First-principles data

vdW-DF-C09 run on Bi3Te4, I(Te) defect (6-fold site) in a sheet, doped with 6.25% iodine finished: N(E) within ~0.4 eV of E_F = 0.494 states/eV per atom
r²SCAN+SOC run on YLa2MgO [P4/mmm, No. 123], neutral La(Mg) defect, simulation box of 40 atoms finished: N(E) within ~0.4 eV of E_F = 0.816 states/eV per atom
mTASK run on Cs2InCl5 [I4mm], neutral Cs vacancy, 32-atom cell finished: net spin magnetic moment per cell = 1 Bohr magnetons, largest local magnetic moment (spin contribution) = 0.054 Bohr magnetons
vdW-DF-cx run on Li3ClI2 [Imm2] finished: CBM effective mass = 0.40 m0
r²SCAN+rVV10 run on NiRhF6 [R-3], (10-10) surface, 4.3 Å film finished: magnetic moment = 0.38 Bohr magnetons per atom
HSE run on AlB2 [P6/mmm], (10-11) surface, 6.1 Å film finished: N(E) within ~0.2 eV of E_F = 0.201 states/eV per atom
r²SCAN+rVV10 run on Hf5S6Se4 [C2/m] finished: volume = 23.6 Å3/atom
HSE run on NiSiSe [Pca21, No. 29], (010) surface, slab thickness = 11.4 Å (remark: doubtful: it includes the strain energy of another functional's geometry) finished: surface energy = 0.56 J/m2
LDA run on Cr3Ge [Pm-3n, No. 223], Mg(Ge) defect, substitution level 1/8 finished: ΔE_sub = 2.58 eV
GGA-PBEsol run on W5Ta4 [I4/mmm] finished: volume = 16.4 Å3/atom
HSE run on Pd2MoGe3 [Pmc21, No. 26], (010) surface, slab thickness = 9.3 Å finished: N(E) within ~0.2 eV of E_F = 0.435 states/eV per atom
RPA@r²SCAN run on Cu4PdNiSi2 [Cmmm, No. 65] finished: alloy formation enthalpy from the I4/mmm parent compounds NiCu2Si and PdCu2Si = 8.751 meV per atom
optB86b-vdW run on Sn2Al3RhSc3 [P-62m, No. 189], (10-10) surface, slab thickness = 12.0 Å (remark: doubtful: it includes the strain energy of another functional's geometry) finished: surface energy = 1.26 J/m2
HISS run on SrSbS2I [P21/m], (010) surface, 10.5 Å film finished: electron affinity = 3.15 eV
r²SCAN run on TiMnGaC [P63mc], neutral Ga interstitial, 32-atom cell (remark: doubtful) finished: net spin magnetic moment per cell = 20.96 Bohr magnetons
PBEsol+SOC run on MoIr, (110) film, about 10 Å thick ({100} on the underlying cubic axes) finished: workfunction = 4.74 eV
r²SCAN run on Al2Cu3 [R-3m, No. 166], (10-11) surface, slab thickness = 4.7 Å finished: average nearest-neighbor distance ⟨d_NN⟩ = 2.468 Å, slab thickness between the outermost nuclei = 3.624 Å, minimum interatomic distance = 2.447 Å
r²SCAN run on NaBeP [P63/mmc], neutral Na-on-Be antisite, 54-atom cell finished: average outward displacement of the defect's nearest neighbors = 0.185 Å, maximum host-atom displacement = 0.324 Å
r²SCAN run on AlCo2Si2 [P-3m1, No. 164], Be(Si) defect, doped with 25% beryllium finished: N(E) within ~0.4 eV of E_F = 0.576 states/eV per atom
HSE12s run on Al2Zn2Au5 [C2/m, No. 12], (001) surface, slab thickness = 5.2 Å (remark: doubtful) finished: workfunction = 4.59 eV
HSE run on AuAsO4 [I-4], (100) surface, 6.0 Å film finished: computed band gap = 3.36 eV
HSE06+D3(BJ) run on ReMoTiS6 [Cm, No. 8], freestanding sheet, 1L finished: computed band gap = 0.00 eV
r²SCAN run on IrCdKCl6 [C2, No. 5] finished: volume = 27.9 Å3/atom
vdW-DF-C09 run on Ga2ZnPt2 [P4/mbm, No. 127], (100) surface, slab thickness = 10.4 Å finished: workfunction = 4.78 eV